First-principles data

* the reaction SiHC(CH3)(NCH3)2* → SiC(CH3)(NCH3)2* + H* on Ni/Si-terminated NiSi(010) (axes b < a < c): harmonic transition-state theory on RPBE//rev-vdW-DF2 (remark: the surface itself rearranges; a pose that displaces a surface atom is lower) log10 of the backward rate constant in site⁻¹ s⁻¹ at 300 °C and unit coverages 9.0
* the reaction Ru(acac)2* → Ru(acac)* + acac* on Al-terminated RuAl(100) precovered with 7.4 Al per nm², 1.61 nm² cell, acac: acetylacetonate: harmonic transition-state theory on r²SCAN+rVV10//rev-vdW-DF2 (remark: the same calculation in rev-vdW-DF2 missed its lab check on clean surfaces' barriers; the surface itself rearranges) log10 of the backward rate constant in site⁻¹ s⁻¹ at 300 °C and unit coverages 1.0
* Ta(CO)₂* → Ta(CO)* + CO* on the N-terminated ε-TaN(10-11) surface: harmonic transition-state theory on optB88-vdW//rev-vdW-DF2 (remark: the same calculation in rev-vdW-DF2 missed its lab check on barriers; a lower minimum than the products' lies just after the saddle) log10 of the backward rate constant in site⁻¹ s⁻¹ at 300 °C and unit coverages 13.1
* the reaction SiH2Cl2* → SiH2Cl* + Cl* on Co/Si-terminated CoSi(100) precovered with 0.6 iPr-dad per nm², 1.56 nm² cell, iPr-dad: 1,4-diisopropyl-1,4-diazabutadiene: harmonic transition-state theory on r²SCAN+rVV10//rev-vdW-DF2 (remark: the same calculation in rev-vdW-DF2 missed its lab check on clean surfaces' barriers; the energy of spin polarization is rev-vdW-DF2's; the barrier may be far too high, as the path may not begin at the reactant's lowest pose; the slab's lower magnetic state isn't used) log10 of the backward rate constant in site⁻¹ s⁻¹ at 300 °C and unit coverages 5.0
* reaction Co(tmeda)Cl2* + O* → Co(CH3N(CH3)CH2CHN(CH3)CH3)Cl2* + OH* on Co(0001), tmeda: tetramethylethylenediamine: harmonic transition-state theory on rev-vdW-DF2 (remark: this method missed its lab check on barriers; the barrier may be far too high, as the path may not begin at the reactant's lowest pose; further bonds break past the saddle) log10 of the backward rate constant in site⁻¹ s⁻¹ at 300 °C and unit coverages 2.3
* SiBr₃I(ads) → SiBr₂I(ads) + Br(ads) on HfSi(210) (Si termination, b < c < a setting): harmonic transition-state theory on RPBE//rev-vdW-DF2 (remark: a lower path, on which other bonds change too, may exist; the barrier may be too low, as DFT didn't follow the whole path; it probably has a faster way to split) log10 of the backward rate constant in site⁻¹ s⁻¹ at 300 °C and unit coverages 1.5, log10 of the reactive sticking probability at 300 °C 0.0
* the reaction SiH2Br* → SiHBr* + H* on Sc/Si-terminated ScSi(010) (axes c < a < b): harmonic transition-state theory on optB88-vdW//rev-vdW-DF2 (remark: the same calculation in rev-vdW-DF2 missed its lab check on barriers; the saddle has no imaginary mode on a rigid slab; a lower minimum than the products' lies just after the saddle) log10 of the backward rate constant in site⁻¹ s⁻¹ at 300 °C and unit coverages 13.1
* reaction RuCp2* → Ru(Cp)* + (Cp)* on Ru(10-15): harmonic transition-state theory on r²SCAN+rVV10//rev-vdW-DF2 (remark: the same calculation in rev-vdW-DF2 missed its lab check on barriers; an adsorbate's ring lies on the surface, and has nearly left its metal; DFT didn't follow the whole path) log10 of the backward rate constant in site⁻¹ s⁻¹ at 300 °C and unit coverages -3.4
* *SiI₃N(C(CH₃)(NCH₃))(CH₃) → *Me-amd + *SiI₃ on CoSi₂(110) (Co/Si-term.), Me-amd: N,N'-dimethylacetamidinate: harmonic transition-state theory on rev-vdW-DF2 (remark: this method missed its lab check on barriers; the saddle is mainly another motion than the bond's breaking; further bonds break past the saddle) log10 of the backward rate constant in site⁻¹ s⁻¹ at 300 °C and unit coverages -9.5, log10 of the reactive sticking probability at 300 °C -2.6
* H₂* → 2 H* on the (110) facet of IrAl, Al/Ir-terminated and precovered with 4.9 I per nm², slab cell with a surface area of 1.02 nm²: harmonic transition-state theory on RPBE//rev-vdW-DF2 log10 of the backward rate constant in site⁻¹ s⁻¹ at 300 °C and unit coverages -1.8, base-10 logarithm of the reaction probability per incident gas molecule at 300 °C, if not blocked by the layer -13.7
* SiH₂I₂(ads) → SiHI₂(ads) + H(ads) on MoSi₂(112) (tetragonal, Si termination, I precoverage 5.6 nm⁻²), slab cell with a surface area of 1.24 nm²: harmonic transition-state theory on RPBE//rev-vdW-DF2 (remark: the surface itself rearranges; the layer rearranges into a higher form than its reference, and a lower one may exist; the barrier may be far too high, as the path may not begin at the reactant's lowest pose; the search may have missed a lower arrangement of the layer) log10 of the backward rate constant in site⁻¹ s⁻¹ at 300 °C and unit coverages 3.0
* reaction Ni(iPr-dad)2* → Ni(iPr-dad)* + iPr-dad* on Al-terminated Ni2Al3(10-11), iPr-dad: 1,4-diisopropyl-1,4-diazabutadiene: harmonic transition-state theory on optB88-vdW//rev-vdW-DF2 (remark: the same calculation in rev-vdW-DF2 missed its lab check on barriers; the surface itself rearranges; the path may rise further; only an estimate, as no saddle converged) log10 of the backward rate constant in site⁻¹ s⁻¹ at 300 °C and unit coverages -32.4